Calculated properties

Crystal	Symmetry	System	experimental value	Method	Remark	Surface energy [J/m2]
face-centered cubic palladium (0 0 1) surface	-	7.8-Å-thick slab	Pd (fcc, Fm-3m): mean surface energy = 2.1 J/m²	PBE	doubtful: it includes the strain energy of another functional's geometry	1.5
La2O2Te (lanthanum oxytelluride)	I4/mmm	(1 0 1) slab, 7.9-Å-thick slab	-	SevenNet-l3i5 (machine-learned potential)	-	0.7
Li3PS4	I-42m	(100) surface, 14.0 Å film	-	r²SCAN	doubtful: it includes the strain energy of another functional's geometry	0.5
AlCu2InO4 (11-20) surface	P-3m1	4.7-Å-thick slab	-	PBE	-	0.8